Computed values

Crystal & Space group & System & Theory & Remark & Result \\
\hline
BaSnN & No. 131 & - & DFT (PBEsol) & - & bulk modulus 56 GPa \\
SrCoO2 & No. 152 & - & r2SCAN+rVV10 & - & mean atomic volume 15 Å^3/atom \\
ScInCdAl & Pmmm & - & PET-MAD-S 1.6 (machine-learned potential) & - & Hill shear modulus 38.46 GPa; aggregate Young's modulus Y (VRH) 97.60 GPa; Poisson's ratio (Voigt–Reuss–Hill average) 0.269; longitudinal sound velocity vl (polycrystalline) 4.464 km s⁻¹; vt (polycrystal) 2.510 km s⁻¹; Debye temperature from elastic constants 304.6 K \\
hexagonal Mg3BN3 & - & +0.75% (0001) biaxial strain & DFT (PBEsol) & without LO-TO splitting & highest optical phonon frequency at Γ 1805 cm^-1 \\